First-principles data

We ran GGA-PBE on Mn2Co21B6 (Fm-3m) and found that its formation enthalpy is -0.17 eV/atom.
When Ba2AsTaO6 (P4/mmm) is calculated with SevenNet-0 (machine-learned potential), the formation enthalpy is -2.48 eV/atom.
When fergusonite YNbO4 is calculated with GGA-PBEsol, the formation enthalpy is -3.30 eV/atom.
When orthorhombic TiVSi4 (F222, No. 22) is calculated with PET-OMat-S (machine-learned potential), the formation enthalpy is -0.52 eV/atom.
When monoclinic Cd2HgF6 (C2/m, No. 12) is calculated with DFT-LDA, the formation enthalpy is -2.28 eV/atom.
We ran PW91 on hexagonal YLiSi (P-62m, No. 189) (remark: doubtful: it includes the strain energy of another functional's geometry) and found that its formation enthalpy is -0.63 eV/atom.
When hexagonal AgGaS2 (P-6m2, No. 187) is calculated with PBE+D3(BJ), the formation enthalpy is -0.15 eV/atom. Measurements on AgGaS2 (I-42d) find a formation enthalpy of -302.8 kJ/mol (298 K, EMF).
We ran rSCAN on TiIrO4 (Pmmm) (remark: doubtful: it includes the strain energy of another functional's geometry) and found that its formation enthalpy is -2.14 eV/atom.